- an O vacancy holding one H in amorphous In-Sn oxide (In:Sn = 9:1), mean over sites: hybrid DFT (HSE06) (remark: a learned potential made the glass; not checked against measurements; the RPA puts such levels lower in energy; some of its traps are shallow in r2SCAN, and may ionise in a larger cell; leaves out sites that trap nothing; at some sites another trap is over 1 eV lower) (+1/-1) transition level below the conduction band -1.61 eV, E_CBM − ε(+1/-1), with any energy-lowering hop made in each charge state -1.64 eV
- oxygen vacancy in 1:2:4 amorphous Ga-Sn-Zn oxide (Ga:Sn:Zn cation ratio), mean over 3 sites with 1 Ga + 1 Sn + 2 Zn around the O site: hybrid DFT (HSE06) (remark: a learned potential made the glass; not checked against measurements; the RPA puts such levels lower in energy; some of its traps are shallow in r2SCAN, and may ionise in a larger cell) (+2/0) transition level below the conduction band -0.06 eV, E_CBM − ε(+2/0), with any energy-lowering hop made in each charge state -0.19 eV, E_c − E_t(+2/0), both charges kept at one site -0.06 eV
- F-for-O substitution in amorphous Ga-Zn oxide with 1 Ga to every 1 Zn, at an O site originally bonded to Ga at 1.86 Å, Ga at 1.87 Å, Zn at 1.93 Å: DD-PBE0 (remark: a learned potential made the glass; not checked against measurements; one site in one model; includes a lasting rearrangement of the glass) (+1/-1) transition level below the conduction band 0.45 eV
- F-for-O substitution in amorphous Ga-Zn oxide with 1 Ga to every 2 Zn, at an O site originally bonded to Ga at 1.86 Å, Ga at 1.88 Å, Zn at 1.96 Å: hybrid DFT (HSE06) (remark: a learned potential made the glass; not checked against measurements; one site in one model; one of its charges may have a lower form) (+1/-1) transition level below the conduction band -0.42 eV
- N on O's site in amorphous In-Zn oxide (In:Zn = 1:2), at an O site originally bonded to Zn at 2.00 Å, In at 2.08 Å, Zn at 2.09 Å, In at 2.09 Å: hybrid DFT (HSE06) (remark: a learned potential made the glass; not checked against measurements, and a related check on crystals missed; the RPA puts such levels lower in energy; one site in one model; may include the glass's own relaxation; a lower form of another sort isn't counted) (+1/-1) transition level below the conduction band 0.14 eV
- O_i defect in amorphous In-Ga-Zn oxide, cation ratio In:Ga:Zn = 2:1:1, at a site where it rests at charge 0 as a peroxide ion, with O bonded to In at 2.18 Å, Ga at 2.19 Å, In at 2.24 Å, and O bonded to In at 2.11 Å: DD-PBE0 (remark: a learned potential made the glass; not checked against measurements, and a related check on crystals missed; a single hole may be bound too weakly; one site in one model; a lower form of another sort isn't counted) (0/-1) acceptor level below the conduction band 0.44 eV, (-1/-2) double acceptor level below the conduction band 1.87 eV, (0/-1) acceptor level above the valence band 2.72 eV, (-1/-2) double acceptor level above the valence band 1.28 eV
- GeSi3 (space group P-4m2, no. 115), Ca replacing Si, an ordered alloy, on the 2g site with 2 Si + 2 Ge neighbours at a mean 2.38 Å: DD-RSH-CAM (remark: may be too deep; a charge may not be stable; this method missed its lab check) (-1/-2) double acceptor level below the conduction band 0.11 eV
- ferroelectric LiNbO3 (space group R3c, no. 161), Zn replacing Li: hybrid DFT (HSE06) (remark: the host's gap is unsure; this method missed its lab check) (+1/0) donor level below the conduction band 0.42 eV